Computed values

Formula	Symmetry	Theory	Result	experimental value
monoclinic HfO<sub>2</sub>	#14	HSE06	κ<sub>lat</sub> (a axis, 300 K, HSE06 BTE) 12.40 W m⁻¹ K⁻¹; κ<sub>ph</sub>,b (300 K, HSE06 BTE) 13.23 W m⁻¹ K⁻¹; HSE06 κ<sub>ph</sub>(300 K) along the crystallographic c axis from the Peierls–Boltzmann equation 10.53 W m⁻¹ K⁻¹; phonon mean free path at 50% cumulative lattice thermal conductivity at 300 K (BTE, HSE06) 38.7 nm; mean lattice contribution to the thermal conductivity at 300 K with all elements monoisotopic (Boltzmann equation, HSE06) 12.19 W m⁻¹ K⁻¹; proportion of heat-carrying phonon scattering due to 4-phonon interactions at 300 K (Peierls-Boltzmann equation, HSE06 hybrid functional) 3.5 %	thermal conductivity 1.14 W/(m K) (monoclinic), thermal conductivity 1.67 W/(m K) (monoclinic, 311 K)
Cu<sub>6</sub>Zn<sub>2</sub>Ge	#2	RPA on RPBE's orbitals, for r²SCAN's lowest face	RPA surface energy 1.20 J/m²	-
CdGa<sub>4</sub>As<sub>4</sub>S	#160	HSE06+D3	V/N 22 Å³/atom	-
Sc3GaO6	R-3	r²SCAN	phononic thermal conductivity κ<sub>ph</sub> parallel to the crystallographic a axis at 300 K from the BTE at the r2SCAN level 13.08 W m⁻¹ K⁻¹; κ<sub>L</sub> along b at 300 K (r2SCAN, phonon BTE) 13.08 W m⁻¹ K⁻¹; c-axis κ<sub>lat</sub> at 300 K from first-principles Boltzmann transport (r²SCAN) 12.03 W m⁻¹ K⁻¹; κ-weighted median phonon MFP (r2SCAN, BTE, 300 K) 63.5 nm; κ<sub>L</sub> (avg., isotopically pure, 300 K, r2SCAN-BTE) 12.76 W m⁻¹ K⁻¹; four-phonon contribution to the total scattering rate of heat-carrying phonons at 300 K (BTE, r2SCAN) 2.4 %	-